{"compound": "an isolated pair of neutral Br and Rb atoms", "system": "lowest electronic state found, spin-unrestricted", "method": "scalar-relativistic r2SCAN", "net unpaired electron count at an internuclear distance of 2.4 Å": 0.00}
{"compound": "two-atom system of uncharged As and Nb in free space", "system": "most stable electronic state found within the spin-unrestricted approach", "method": "scalar-relativistic r2SCAN", "net unpaired electron count at an internuclear distance of 2.2 Å": 2}
{"compound": "two-atom system of uncharged V and Sb in free space", "system": "most stable electronic state found within the spin-unrestricted approach", "method": "scalar-relativistic MP2", "remark": "unlike r2SCAN's", "net unpaired electron count at an internuclear distance of 1.2 Å": 2, "net unpaired electron count at an internuclear distance of 1.3 Å": 0.00, "net unpaired electron count at an internuclear distance of 1.8 Å": 0.00}
{"compound": "two-atom system of uncharged K and Lu in free space", "system": "most stable electronic state found within the spin-unrestricted approach", "method": "scalar-relativistic Hartree-Fock", "remark": "unlike r2SCAN's", "net unpaired electron count at an internuclear distance of 1 Å": 6, "net unpaired electron count at an internuclear distance of 1.1 Å": 6, "net unpaired electron count at an internuclear distance of 1.2 Å": 2, "net unpaired electron count at an internuclear distance of 1.3 Å": 2, "net unpaired electron count at an internuclear distance of 1.4 Å": 2}
{"compound": "an isolated pair of neutral Y and Te atoms", "system": "lowest electronic state found, spin-unrestricted", "method": "scalar-relativistic r2SCAN", "net unpaired electron count at an internuclear distance of 0.35 Å": 3, "net unpaired electron count at an internuclear distance of 0.4 Å": 1, "net unpaired electron count at an internuclear distance of 0.45 Å": 1, "net unpaired electron count at an internuclear distance of 0.5 Å": 5, "net unpaired electron count at an internuclear distance of 0.6 Å": 1, "net unpaired electron count at an internuclear distance of 0.7 Å": 1}
{"compound": "an isolated pair of neutral In and Xe atoms", "system": "lowest electronic state found, spin-unrestricted", "method": "scalar-relativistic r2SCAN", "net unpaired electron count at an internuclear distance of 2.6 Å": 1, "net unpaired electron count at an internuclear distance of 2.8 Å": 1, "net unpaired electron count at an internuclear distance of 3 Å": 1, "net unpaired electron count at an internuclear distance of 3.25 Å": 1, "net unpaired electron count at an internuclear distance of 3.5 Å": 1}
{"compound": "two-atom system of uncharged Sn and Hg in free space", "system": "most stable electronic state found within the spin-unrestricted approach", "method": "scalar-relativistic ωB97M-V", "remark": "unlike r2SCAN's", "net unpaired electron count at an internuclear distance of 0.4 Å": 0.00}
{"compound": "an isolated pair of neutral Ge and Pd atoms", "system": "lowest electronic state found, spin-unrestricted", "method": "scalar-relativistic r2SCAN", "net unpaired electron count at an internuclear distance of 0.3 Å": 2, "net unpaired electron count at an internuclear distance of 0.35 Å": 0.00, "net unpaired electron count at an internuclear distance of 0.4 Å": 0.00, "net unpaired electron count at an internuclear distance of 0.45 Å": 0.00, "net unpaired electron count at an internuclear distance of 0.5 Å": 2, "net unpaired electron count at an internuclear distance of 0.6 Å": 2}
{"compound": "two-atom system of uncharged Pd and Bi in free space", "system": "most stable electronic state found within the spin-unrestricted approach", "method": "scalar-relativistic LDA", "remark": "unlike r2SCAN's", "net unpaired electron count at an internuclear distance of 0.6 Å": 3, "net unpaired electron count at an internuclear distance of 1.6 Å": 1, "net unpaired electron count at an internuclear distance of 2.4 Å": 1}
{"compound": "two-atom system of uncharged O and Zr in free space", "system": "most stable electronic state found within the spin-unrestricted approach", "method": "scalar-relativistic Hartree-Fock", "remark": "unlike r2SCAN's", "net unpaired electron count at an internuclear distance of 0.7 Å": 2, "net unpaired electron count at an internuclear distance of 0.8 Å": 2}
{"compound": "two-atom system of uncharged He and Sc in free space", "system": "most stable electronic state found within the spin-unrestricted approach", "method": "scalar-relativistic MP2", "remark": "unlike r2SCAN's", "net unpaired electron count at an internuclear distance of 0.7 Å": 1}
{"compound": "two-atom system of uncharged Zn and Ru in free space", "system": "most stable electronic state found within the spin-unrestricted approach", "method": "scalar-relativistic ωB97M-V", "remark": "unlike r2SCAN's", "net unpaired electron count at an internuclear distance of 2.2 Å": 2, "net unpaired electron count at an internuclear distance of 2.4 Å": 2}
{"compound": "an isolated pair of neutral Be and Re atoms", "system": "lowest electronic state found, spin-unrestricted", "method": "scalar-relativistic r2SCAN", "net unpaired electron count at an internuclear distance of 1 Å": 1, "net unpaired electron count at an internuclear distance of 1.1 Å": 3, "net unpaired electron count at an internuclear distance of 1.2 Å": 3, "net unpaired electron count at an internuclear distance of 1.5 Å": 3, "net unpaired electron count at an internuclear distance of 1.6 Å": 3, "net unpaired electron count at an internuclear distance of 2 Å": 5}
{"compound": "two-atom system of uncharged Ba and Bi in free space", "system": "most stable electronic state found within the spin-unrestricted approach", "method": "scalar-relativistic r2SCAN", "net unpaired electron count at an internuclear distance of 1.6 Å": 1, "net unpaired electron count at an internuclear distance of 1.8 Å": 1, "net unpaired electron count at an internuclear distance of 2 Å": 1, "net unpaired electron count at an internuclear distance of 2.2 Å": 1, "net unpaired electron count at an internuclear distance of 2.4 Å": 1, "net unpaired electron count at an internuclear distance of 2.6 Å": 1}
{"compound": "two-atom system of uncharged I and Ta in free space", "system": "most stable electronic state found within the spin-unrestricted approach", "method": "scalar-relativistic CCSD(T)", "remark": "unlike r2SCAN's", "net unpaired electron count at an internuclear distance of 1.5 Å": 2, "net unpaired electron count at an internuclear distance of 1.6 Å": 2, "net unpaired electron count at an internuclear distance of 1.8 Å": 2, "net unpaired electron count at an internuclear distance of 2.2 Å": 2}
{"compound": "two-atom system of uncharged Ca and Sr in free space", "system": "most stable electronic state found within the spin-unrestricted approach", "method": "scalar-relativistic Hartree-Fock", "remark": "unlike r2SCAN's", "net unpaired electron count at an internuclear distance of 0.6 Å": 2, "net unpaired electron count at an internuclear distance of 1.1 Å": 6, "net unpaired electron count at an internuclear distance of 1.2 Å": 2, "net unpaired electron count at an internuclear distance of 2.6 Å": 0.00, "net unpaired electron count at an internuclear distance of 2.8 Å": 0.00}
{"compound": "homonuclear pair of neutral zirconium atoms in isolation", "system": "most stable electronic state found within the spin-unrestricted approach", "method": "scalar-relativistic MP2", "remark": "unlike r2SCAN's", "net unpaired electron count at an internuclear distance of 0.3 Å": 2, "net unpaired electron count at an internuclear distance of 1.3 Å": 2, "net unpaired electron count at an internuclear distance of 1.4 Å": 2, "net unpaired electron count at an internuclear distance of 1.5 Å": 2, "net unpaired electron count at an internuclear distance of 1.6 Å": 2}
{"compound": "two-atom system of uncharged Nb and I in free space", "system": "most stable electronic state found within the spin-unrestricted approach", "method": "scalar-relativistic PBE0", "remark": "unlike r2SCAN's", "net unpaired electron count at an internuclear distance of 0.6 Å": 2, "net unpaired electron count at an internuclear distance of 1.5 Å": 2, "net unpaired electron count at an internuclear distance of 1.6 Å": 2, "net unpaired electron count at an internuclear distance of 1.8 Å": 2}
{"compound": "two-atom system of uncharged Hg and Pb in free space", "system": "most stable electronic state found within the spin-unrestricted approach", "method": "scalar-relativistic r2SCAN", "net unpaired electron count at an internuclear distance of 1.8 Å": 2, "net unpaired electron count at an internuclear distance of 2 Å": 2, "net unpaired electron count at an internuclear distance of 2.2 Å": 2, "net unpaired electron count at an internuclear distance of 2.4 Å": 2, "net unpaired electron count at an internuclear distance of 2.6 Å": 2, "net unpaired electron count at an internuclear distance of 2.8 Å": 2}
{"compound": "an isolated pair of neutral Ti and Nb atoms", "system": "lowest electronic state found, spin-unrestricted", "method": "scalar-relativistic PBE0", "remark": "unlike r2SCAN's", "net unpaired electron count at an internuclear distance of 1.6 Å": 3}
{"compound": "two-atom system of uncharged Na and Te in free space", "system": "most stable electronic state found within the spin-unrestricted approach", "method": "scalar-relativistic r2SCAN", "net unpaired electron count at an internuclear distance of 2.2 Å": 1, "net unpaired electron count at an internuclear distance of 2.4 Å": 1}
{"compound": "two-atom system of uncharged C and Fe in free space", "system": "most stable electronic state found within the spin-unrestricted approach", "method": "scalar-relativistic r2SCAN", "net unpaired electron count at an internuclear distance of 0.1 Å": 2, "net unpaired electron count at an internuclear distance of 0.125 Å": 2, "net unpaired electron count at an internuclear distance of 0.15 Å": 2, "net unpaired electron count at an internuclear distance of 0.2 Å": 2, "net unpaired electron count at an internuclear distance of 0.25 Å": 0.00, "net unpaired electron count at an internuclear distance of 0.3 Å": 0.00}
{"compound": "two-atom system of uncharged K and Ag in free space", "system": "most stable electronic state found within the spin-unrestricted approach", "method": "scalar-relativistic Hartree-Fock", "remark": "unlike r2SCAN's", "net unpaired electron count at an internuclear distance of 0.4 Å": 2, "net unpaired electron count at an internuclear distance of 0.45 Å": 2}
{"compound": "two-atom system of uncharged Ar and Lu in free space", "system": "most stable electronic state found within the spin-unrestricted approach", "method": "scalar-relativistic r2SCAN", "net unpaired electron count at an internuclear distance of 2.2 Å": 1, "net unpaired electron count at an internuclear distance of 2.4 Å": 1, "net unpaired electron count at an internuclear distance of 2.6 Å": 1, "net unpaired electron count at an internuclear distance of 2.8 Å": 1, "net unpaired electron count at an internuclear distance of 3 Å": 1, "net unpaired electron count at an internuclear distance of 3.25 Å": 1}